gaseous SbH(OMe), name: hydrido(methoxo)antimony
functional: ωB97M-V//ωB97X-D3(BJ)
remark: not checked against measurements
ionization energy (adiabatic): 7.72 eV

gaseous SnMe2(OAc), name: (acetato)dimethyltin
functional: ωB97M-V//ωB97X-D3(BJ)
remark: not checked against measurements
ionization energy (adiabatic): 5.84 eV

gaseous MoO2Cl(OMe), name: chloro(methoxo)dioxomolybdenum
functional: B2GP-PLYP-D3(BJ)//ωB97X-D3(BJ)
remark: not checked against measurements
ionization energy (adiabatic): 10.78 eV
EA_v: 0.60 eV
EA_adiab: 1.67 eV
vertical electron detachment energy of the anion: 2.27 eV

gaseous Mo(CO)3(PF3), name: tricarbonyl(trifluorophosphine)molybdenum
functional: ωB97M-V//ωB97X-D3(BJ)
remark: not checked against measurements; far from the other functionals
ionization energy (adiabatic): 7.81 eV

gaseous CHF=CF, name: 1,2-difluorovinyl radical
functional: ωB97M-V//ωB97X-D3(BJ)
remark: a ground state's spin is unsure
ionization energy (adiabatic): 9.62 eV

gaseous MoO2Cl(OEt), name: chloro(ethoxo)dioxomolybdenum
functional: ωB97M-V//ωB97X-D3(BJ)
remark: not checked against measurements; the ion is at best metastable
ionization energy (adiabatic): 10.43 eV

gaseous C2H, name: ethynyl radical
functional: ωB97M-V//ωB97X-D3(BJ)
ionization energy (adiabatic): 11.43 eV
EA_adiab: 3.15 eV

gaseous H2S, name: hydrogen sulfide
functional: B2GP-PLYP-D3(BJ)//ωB97X-D3(BJ)
remark: not checked against measurements
ionization energy (adiabatic): 10.29 eV

gaseous SiH3, name: silyl radical
functional: B2GP-PLYP-D3(BJ)//ωB97X-D3(BJ)
ionization energy (adiabatic): 8.02 eV
EA_adiab: 1.24 eV

gaseous AlFI2, name: fluorodiiodoaluminium
functional: r²SCAN-D4//ωB97X-D3(BJ)
ionization energy (adiabatic): 9.57 eV

gaseous CH3CCH2
functional: ωB97M-V//ωB97X-D3(BJ)
remark: not checked against measurements
ionization energy (adiabatic): 7.34 eV

gaseous GaMeF2, name: difluoro(methyl)gallium
functional: CCSD(T)//ωB97X-D3(BJ)
remark: not checked against measurements
ionization energy (adiabatic): 11.17 eV
EA_adiab: 0.80 eV
vertical electron detachment energy of the anion: 1.96 eV

gaseous Se(NH2)(NEtMe), name: amido(ethylmethylamido)selenium
functional: ωB97M-V//ωB97X-D3(BJ)
remark: not checked against measurements; the ion is at best metastable
ionization energy (adiabatic): 7.31 eV
AEA to a weakly bound anionic complex of fragments: -0.10 eV
vertical electron detachment energy of the weakly bound anionic fragment complex: 2.09 eV

gaseous Si5H12, name: neopentasilane
functional: r²SCAN-D4//ωB97X-D3(BJ)
ionization energy (adiabatic): 8.66 eV

gaseous GeHF, name: fluorogermylene
functional: PBE0-D3(BJ)//ωB97X-D3(BJ)
remark: not checked against measurements
ionization energy (adiabatic): 9.66 eV
EA_v: 0.91 eV
EA_adiab: 1.02 eV
vertical electron detachment energy of the anion: 1.09 eV

gaseous Al(O2CH)3, name: tris(formato)aluminium
functional: r²SCAN-D4//ωB97X-D3(BJ)
remark: not checked against measurements
first adiabatic ionization energy (cation relaxes to a rearranged structure): 10.17 eV

gaseous Ti(vinyl)Cl2, name: dichloro(vinyl)titanium
functional: ωB97M-V//ωB97X-D3(BJ)
remark: not checked against measurements
ionization energy (adiabatic): 8.01 eV

gaseous NFCl2, name: dichlorofluoroamine
functional: r²SCAN-D4//ωB97X-D3(BJ)
remark: not checked against measurements
ionization energy (adiabatic): 10.11 eV
EA_v: 0.69 eV
AEA to a weakly bound anionic complex of fragments: 2.55 eV

gaseous Ir(C2Me2), name: (2-butyne)iridium
functional: ωB97M-V//ωB97X-D3(BJ)
remark: not checked against measurements; a ground state's spin is unsure
ionization energy (adiabatic): 6.88 eV

gaseous CF3CFCN
functional: ωB97M-V//ωB97X-D3(BJ)
remark: not checked against measurements
ionization energy (adiabatic): 10.20 eV

gaseous NiCl(NH2), name: amidochloronickel
functional: CCSD(T)//ωB97X-D3(BJ)
remark: not checked against measurements; a ground state's spin is unsure
ionization energy (adiabatic): 9.57 eV

gaseous (CH3)3SiOSi(CH3)2OSi(CH2)(CH3)2
functional: ωB97M-V//ωB97X-D3(BJ)
remark: not checked against measurements
first adiabatic ionization energy (cation relaxes to a rearranged structure): 5.75 eV

gaseous GaMe(NMe2)2, name: bis(dimethylamido)(methyl)gallium
functional: B2GP-PLYP-D3(BJ)//ωB97X-D3(BJ)
remark: not checked against measurements
ionization energy (adiabatic): 7.26 eV

gaseous n-Si4H10, name: tetrasilane
functional: r²SCAN-D4//ωB97X-D3(BJ)
ionization energy (adiabatic): 8.59 eV

gaseous ZnEtBr, name: bromo(ethyl)zinc
functional: CCSD(T)//ωB97X-D3(BJ)
remark: not checked against measurements
ionization energy (adiabatic): 9.45 eV
EA_adiab: 0.27 eV
vertical electron detachment energy of the anion: 1.32 eV

gaseous Ru(allyl)Br, name: (allyl)bromoruthenium
functional: PBE0-D3(BJ)//ωB97X-D3(BJ)
remark: not checked against measurements; a ground state's spin is unsure
ionization energy (adiabatic): 7.78 eV

gaseous Al(CH2Ph)Cl2, name: (benzyl)dichloroaluminium
functional: r²SCAN-D4//ωB97X-D3(BJ)
ionization energy (adiabatic): 8.05 eV

gaseous SnCl2(NC4H8), name: dichloro(pyrrolidino)tin
functional: ωB97M-V//ωB97X-D3(BJ)
remark: not checked against measurements
ionization energy (adiabatic): 8.00 eV

gaseous PtOCl2, name: dichlorooxoplatinum
functional: B2GP-PLYP-D3(BJ)//ωB97X-D3(BJ)
remark: not checked against measurements; a ground state's spin is unsure
ionization energy (adiabatic): 9.78 eV
EA_v: 3.48 eV
EA_adiab: 3.58 eV

gaseous Si(CH2SiMe3)F2, name: difluoro(trimethylsilylmethyl)silicon
functional: ωB97M-V//ωB97X-D3(BJ)
remark: not checked against measurements
first adiabatic ionization energy (cation relaxes to a rearranged structure): 5.38 eV

gaseous SiClBrI2, name: bromochlorodiiodosilane
functional: B2GP-PLYP-D3(BJ)//ωB97X-D3(BJ)
remark: not checked against measurements
first adiabatic ionization energy (cation relaxes to a rearranged structure): 9.30 eV
EA_v: 0.37 eV
EA_adiab: 1.53 eV
vertical electron detachment energy of the anion: 2.67 eV

gaseous IrO2I2, name: diiododioxoiridium
functional: B2GP-PLYP-D3(BJ)//ωB97X-D3(BJ)
remark: not checked against measurements; spin-contaminated
first adiabatic ionization energy (cation relaxes to a rearranged structure): 8.31 eV
EA_adiab: 4.47 eV